Formula & Symmetry & Case & Method & Remark & Result \\
\hline
scandium trialuminide & Pm-3m & v_Sc[0], removed Sc referred to the pure element & r2SCAN+rVV10 on rescaled r2SCAN geometries & not checked against measurements & ΔEf 2.55 eV \\
a-In–Ga–Zn–O with cation ratio In:Ga:Zn = 3:2:1 & - & Ga atom (bonded to 4 O; 2.87 Å from the defect) at interstitial H (charge -1; as H on metal; nearest metals Zn at 1.8 Å, In at 1.9 Å, Ga at 2.9 Å, Zn at 3.1 Å and In at 3.1 Å) & r²SCAN & not checked against measurements; a learned potential made the glass; usually not the lowest form at this charge; without the cell's charged background, about 0.2 eV higher per unit of positive charge; with the core hole its sign may differ & initial-state contribution to the Ga 1s binding energy shift from the average over Ga atoms in the defect-free film 0.41 eV; defect-induced initial-state shift in the Ga 1s binding energy of the same atom 0.07 eV \\
Al–F bond cleavage in adsorbed AlF on Mo(111), leaving Al* and F* & - & - & optB88-vdW//rev-vdW-DF2 & the same calculation in rev-vdW-DF2 missed its lab check & reaction barrier measured from the adsorbed reactant 0.39 eV; apparent activation energy relative to the gas-phase reactant -2.59 eV \\
Si-for-Mo substitution in a freestanding 2H-phase MoS2 monolayer & - & - & r2SCAN+rVV10 & - & stable charge state at midgap Fermi level 0.00 e \\
uncovered (111) face of iridium & - & Cl atom (in Cl2Si; bonded to Si, and to Ir of the surface) of reacted SiH2Cl2 (split into Cl2Si (on Ir) and 2 × H (on Ir)), coverage 0.98 per nm² & RPBE ΔSCF on r2SCAN+rVV10 geometries & not checked against measurements; other products may be lower & chemical shift of the chlorine 2p3/2 binding energy relative to chlorine bonded to silicon in SiH2Cl2 vapour, corrected by adding the work function of the adsorbate-free surface -2.18 eV \\
the aqueous cleavage of the Al-O bond of Al(OH)F(H2O)-OAl(OH)2(H2O) (a cluster model of Al2O3) by H2O2 (keeping its O-O bond) & - & 3 further explicit waters, etchant at 1 mol/L, a path on which the metal first binds the new group & r2SCAN-D4/SMD//B3LYP-D4 & this method missed its lab check; the change with temperature is unreliable; the metal has fewer neighbors than in many solids, so may react far more easily than its film; the metal may hold too few waters; ωB97M-V's barriers on metals are below measured ones; forms with a further bridge, which can be much lower, were left out & lg(k/s⁻¹) per bond from Eyring theory at 80 °C and c(etchant) = 1 mol/L 6.8 \\
clean amorphous InGaZnO4 surface & - & surface Ga atom (bonded to 3 O, and to Cl of the adsorbate; 1.1 Å below the adsorbate-free surface's top heavy atom) beside reacted Si2Cl6 (split into Cl5Si2 (on O and Zn) and Cl (on Ga)), coverage 0.86 per nm² & r2SCAN on r2SCAN+rVV10 geometries & one small patch, and a learned potential made the glass; other products may be lower & Ga Bader charge (ground state) 1.83 e; Bader atomic charge q(Ga) in the core-hole final state, hole charge counted 2.20 e \\
a single Mg adatom on Ru(0001) & - & - & RPBE & the same calculation in r2SCAN+rVV10 missed its lab check on metal adatoms & energy of adsorption from the free atom (negative for stable adsorption) -1.978 eV \\
uncovered (111) face of platinum & - & C atom (in C10H9Ru; bonded to H, 2 C and Ru; one of 9 alike) of the adsorbed product of the step RuCp2 → C10H9Ru* + H* (RuCp2 dissociates at a C-H bond of a ring), coverage 0.94 per nm² & PBEsol ΔSCF on r2SCAN+rVV10 geometries & its lab check passed, but had no case like this; the program warned about the relaxation's electronic state; the product may have lower forms; a charge-transfer final state, so the main line may lie higher & EB(C 1s) (EF = 0, calibrated to one experimental line) 284.89 eV \\
pristine (100) surface of TiN & - & reaction SiH2I2 → SiH2I* + I* at a full inhibitor layer of aniline (bound by aniline → C6H6N* + ½ H2; 4.5 per nm²), less one molecule per cell,, 1.78 nm² cell & rev-vdW-DF2//r2SCAN+rVV10 & not checked against measurements; an unconfirmed saddle & ΔETS (vs. separated reactants) -0.34 eV; energy barrier with respect to the adsorbed state 0.35 eV \\
gaseous CI4 & - & name: tetraiodomethane & r2SCAN-D4//ωB97X-D3(BJ) & this method's mean absolute error is over its lab check's limit & vertical IE 8.53 eV \\
gaseous RhH & - & name: rhodium monohydride & ωB97X-D3(BJ) & - & ZPE 0.122 eV; ω_harm 1967 cm-1 \\
magnesium-doped HfO2, monoclinic P21/c polymorph, 3.12% cation-site substitution, 1.56% of O sites vacant as compensation & - & stress-free, one quasi-random Hf31MgO63 cell & HSE06 & not checked against measurements & calculated Eg (counting any defect levels) 5.66 eV \\
HfZrO4 & Pc & Cu on Hf's site, net spin 2 μB at charge -1 and 1 μB at charge -2 & DD-r2SCAN & such values missed their lab check & vertical emission energy for recombination of a conduction band electron with the defect in charge state -1 3.44 eV; E_opt (vertical), electron photoionization to the conduction band from charge -2 5.49 eV \\
β-silicon nitride & - & B_Si–C_Si, in its lowest form at each charge & r²SCAN & not checked against measurements & Ω_rel at q = 0 -11.4 Å³ \\
LuNiBC & P4/nmm & r2SCAN structure & r²SCAN & - & mean Fermi velocity vF 6.00 ×10⁵ m/s \\
decomposition of chemisorbed or physisorbed CH2CHCH to surface-bound CHCHCH and H on Ni/Si-terminated NiSi(111) & - & - & harmonic transition-state theory on optB88-vdW//rev-vdW-DF2 & the same calculation in rev-vdW-DF2 missed its lab check on barriers & base-10 logarithm of the forward reaction rate constant in s⁻¹ at 200 °C 5.4; base-10 logarithm of the forward reaction rate constant in s⁻¹ at 300 °C 6.8; base-10 logarithm of the forward reaction rate constant in s⁻¹ at 400 °C 7.7; lg(k_rev/s⁻¹) at 300 °C, site-normalised, unit coverages 2.6 \\
wurtzite gallium(III) nitride & - & Si_Ga–H_i, in its lowest form at each charge & HSE06 & not checked against measurements & algebraically smallest eigenvalue of Pij, the elastic dipole tensor, in the 0 charge state (positive if the crystal expands) -6.2 eV; intermediate eigenvalue of the elastic dipole tensor in charge state 0 (positive for lattice expansion) -3.1 eV; largest principal value of the elastic dipole tensor in charge state 0 (positive for lattice expansion) -1.0 eV \\
a single Ta adatom at a B step (with a triangular microfacet) of Cu(111) & - & - & transition-state theory on r2SCAN+rVV10 & this method missed its lab check on barriers; the adatom is metastable, as it's lower once it enters or rearranges the surface; functionals disagree on its spin & per-path rate constant for interlayer hopping down the step at 25 °C 4.3e-06 s⁻¹; per-path rate constant for interlayer hopping down the step at 100 °C 0.014 s⁻¹; per-path rate constant for interlayer hopping down the step at 250 °C 150 s⁻¹; per-path rate constant for interlayer hopping down the step at 400 °C 25000 s⁻¹ \\
interstitial H near the interface of pseudomorphic Si0.75Ge0.25 on Si(001) & - & 4.1 Å into the Si0.75Ge0.25 from interface 1, bonded to 1 Ge + 1 Si at charge +1, bonded to 1 Si at charge -1 & r²SCAN & one site in one model; the same calculation in HSE06 missed its lab check & defect transition level (+1/-1) above EV of Si0.75Ge0.25 0.25 eV \\
gas-phase reaction Ag(Me-amd) + H2O → Ag(OH) + HMe-amd & - & Me-amd: N,N'-dimethylacetamidinato & PBE0-D3(BJ) & - & imaginary frequency of the transition state (absolute value) 546 cm-1; interatomic distance between oxygen and hydrogen in the transition state, for the bond that breaks 1.146 Å; interatomic distance between silver and nitrogen in the transition state, for the bond that breaks 2.934 Å; TS N-H bond distance (bond being made) 1.366 Å; TS Ag-O bond distance (bond being made) 2.229 Å \\
atomic O adsorbed on bare Pd(111) & - & coverage 0.95 per nm² & vdW-DF2 & the same calculation in r2SCAN+rVV10 missed its lab check & electronic adsorption energy ΔE_ads, exothermic negative -4.10 eV; ΔE_ads relative to ½ O2(g) -1.41 eV \\
tungsten & Im-3m & Ge_W at the 1/2⟨111⟩ screw dislocation, Burgers vector 1/2⟨111⟩, line along ⟨111⟩, one defect per 8.2 Å of line & PBEsol & - & Ge nearest-neighbour distance at the dislocation core 2.64 Å; net charge of Ge at the dislocation core from Löwdin population analysis -0.45 e; separation between the most favourable binding site and the centre of the dislocation core 1.5 Å; percentage excess in Voronoi volume at its preferred site in the pristine core 3.4 % \\
N_O in amorphous In-Ga-Zn-O (In:Ga:Zn = 1:1:2) & - & at an O site originally bonded to In at 2.04 Å, Zn at 2.07 Å, Zn at 2.10 Å, In at 2.17 Å & HSE06 (relaxed in HSE06) & a learned potential made the glass; not checked against measurements, and a related check on crystals missed; one site in one model & energy of reaction of ½N2 with the oxygen vacancy of charge 0 to give a filled site of charge -1 (Fermi level at the bottom of the conduction band, negative if energetically favourable) 0.88 eV; energy of reaction of ½N2 with the oxygen vacancy of charge +2 to give a filled site of charge -1 (Fermi level at the bottom of the conduction band, negative if energetically favourable) -0.52 eV \\